Computed values

Task: estimate the PBEsol result for NaLaTe2 (R-3m, #166) (remark: without LO-TO splitting).
Answer: top optical phonon 154 cm⁻¹

Q: What does r2SCAN give for CsKSe6At2 (R3) (remark: without LO-TO splitting)?
A: The top optical phonon is 269 cm⁻¹.

Q: What does r2SCAN give for Mg2AgInSe4 (I-42m, #121) (at p = 4 GPa) (remark: without LO-TO splitting)?
A: The top optical phonon is 314 cm⁻¹.

Q: What does r2SCAN+D3(BJ) give for BaOBr (C2/m, #12) (remark: without LO-TO splitting)?
A: The top optical phonon is 812 cm⁻¹.